At the r2SCAN level, ScZr7C8 (space group Fm-3m) shows a volume of 13 Å³/atom.
At the r2SCAN level, LiAsTeO6 (space group P-31c, trigonal) (face: (0 0 1)) shows a share of the equilibrium shape on {0001} of 54 %.
At the r2SCAN level, Zn4VS5 (space group P1, triclinic) shows a shear modulus of 24 GPa and a Young's modulus of 64 GPa.
According to r2SCAN, the (213) surface of V2Re (space group I4/mmm) has a surface energy of 3.6 J/m2.
According to vdW-DF3-opt2, GeSi (space group Pnma) has a net moment of 0.0 μB/atom.
At the r2SCAN level, PbGeWO5 (space group C2/m, monoclinic) shows a net moment of 0.0 μB/atom.
At the r2SCAN+U level, Rb3Li3Fe2F12 (space group Ia-3d) shows a shear modulus of 19 GPa and a Young's modulus of 49 GPa.
At the r2SCAN+rVV10 level, K6MnSb5S12 (space group C2, monoclinic) shows a density of 3.13 g/cm³, an energy above competing phases of 24 meV/atom and a cohesive energy of 3.40 eV/atom.
According to r2SCAN, Ni5Pd3 (space group P4/mmm, tetragonal) (remark: the magnetic order is undecided) has a net moment of 0.6 μB/atom.
At the r2SCAN level, LiCdAl3P4 (space group P-43m, cubic) shows a net moment of 0.0 μB/atom.
At the r2SCAN+rVV10 level, ErNb4Se8 (space group P63/mmc, hexagonal) (remark: 4f moments left out) shows a net moment of 0.0 μB/atom.
According to r2SCAN, the (100) face of YTi7N8 (space group Fm-3m, cubic) has a surface energy of 1.3 J/m2.